SrMgAu intermetallic [Pnma, orthorhombic] was studied in DFT (r2SCAN), where its plasma frequency equals 3.82 eV, its v_F,rms equals 5.07 ×10⁵ m/s, its ρ·λ equals 19.1 ×10⁻¹⁶ Ω m², its minimum plasma frequency equals 3.35 eV, its max. plasma freq. equals 4.25 eV and its best-axis ρλ equals 14.9 ×10⁻¹⁶ Ω m².

Sr2MgIr3Sn4 [P-4m2] was studied in DFT (r2SCAN), where its plasma frequency equals 3.94 eV, its v_F,rms equals 4.73 ×10⁵ m/s, its ρ·λ equals 15.6 ×10⁻¹⁶ Ω m², its minimum plasma frequency equals 2.62 eV, its max. plasma freq. equals 4.46 eV and its best-axis ρλ equals 12.2 ×10⁻¹⁶ Ω m².

LaRh3BP [Cmcm] was studied in DFT (r2SCAN), where its plasma frequency equals 2.27 eV, its v_F,rms equals 3.19 ×10⁵ m/s, its ρ·λ equals 31.8 ×10⁻¹⁶ Ω m², its minimum plasma frequency equals 2.08 eV, its max. plasma freq. equals 2.41 eV and its best-axis ρλ equals 27.0 ×10⁻¹⁶ Ω m².

Au4Zn3 [Im-3m] was studied in DFT (r2SCAN), where its plasma frequency equals 8.04 eV, its v_F,rms equals 11.8 ×10⁵ m/s and its ρ·λ equals 9.55 ×10⁻¹⁶ Ω m².

VMo2Si [P42/mmc] was studied in DFT (r2SCAN), where its plasma frequency equals 4.52 eV, its v_F,rms equals 4.75 ×10⁵ m/s, its ρ·λ equals 11.8 ×10⁻¹⁶ Ω m², its minimum plasma frequency equals 4.21 eV, its max. plasma freq. equals 4.67 eV and its best-axis ρλ equals 11.1 ×10⁻¹⁶ Ω m².

Within DFT (r2SCAN), AuGeS [Pmn21, orthorhombic] is found to have a plasma frequency of 4.07 eV, a v_F,rms of 5.95 ×10⁵ m/s, a ρ·λ of 19.6 ×10⁻¹⁶ Ω m², a minimum plasma frequency of 3.43 eV, a max. plasma freq. of 4.73 eV and a best-axis ρλ of 14.9 ×10⁻¹⁶ Ω m².

Ir3Ge7 (iridium germanide) [Im-3m, cubic] was studied in DFT (r2SCAN), where its plasma frequency equals 1.21 eV, its v_F,rms equals 3.79 ×10⁵ m/s and its ρ·λ equals 135 ×10⁻¹⁶ Ω m².

Mg2Pd8Ga [C2/m] was studied in DFT (r2SCAN), where its plasma frequency equals 4.21 eV, its v_F,rms equals 5.96 ×10⁵ m/s, its ρ·λ equals 17.9 ×10⁻¹⁶ Ω m², its minimum plasma frequency equals 3.26 eV, its max. plasma freq. equals 4.75 eV and its best-axis ρλ equals 14.8 ×10⁻¹⁶ Ω m².

Within DFT (r2SCAN), Rh4Sn5 intermetallic [Fmmm, orthorhombic] is found to have a plasma frequency of 3.22 eV, a v_F,rms of 4.88 ×10⁵ m/s, a ρ·λ of 25.0 ×10⁻¹⁶ Ω m², a minimum plasma frequency of 2.61 eV, a max. plasma freq. of 4.12 eV and a best-axis ρλ of 16.6 ×10⁻¹⁶ Ω m².

Within DFT (r2SCAN), Sr3In4Ge2 (strontium indium germanide) [C2/m, monoclinic] is found to have a plasma frequency of 1.77 eV, a v_F,rms of 4.18 ×10⁵ m/s, a ρ·λ of 71.1 ×10⁻¹⁶ Ω m², a minimum plasma frequency of 1.08 eV, a max. plasma freq. of 2.10 eV and a best-axis ρλ of 52.7 ×10⁻¹⁶ Ω m².

TiTa6W2 intermetallic [C2/m, monoclinic] was studied in DFT (r2SCAN), where its plasma frequency equals 5.46 eV, its v_F,rms equals 4.49 ×10⁵ m/s, its ρ·λ equals 7.74 ×10⁻¹⁶ Ω m², its minimum plasma frequency equals 4.11 eV, its max. plasma freq. equals 7.06 eV and its best-axis ρλ equals 4.68 ×10⁻¹⁶ Ω m².

ScMgAg intermetallic [I4mm, tetragonal] was studied in DFT (r2SCAN), where its plasma frequency equals 5.28 eV, its v_F,rms equals 5.70 ×10⁵ m/s, its ρ·λ equals 10.5 ×10⁻¹⁶ Ω m², its minimum plasma frequency equals 5.27 eV, its max. plasma freq. equals 5.28 eV and its best-axis ρλ equals 10.4 ×10⁻¹⁶ Ω m².